With HISS, we obtain for a (10$\bar{1}$1)-oriented slab of SrZn$_2$ (approximately 14 Å thick, with Eu on the outermost Sr sites) a magnetization M of 1.11 μ_B/atom.
With rVV10, we obtain for manganese ditelluride in P$\bar{3}$m1 a magnetization M of 1.03 μ_B/atom.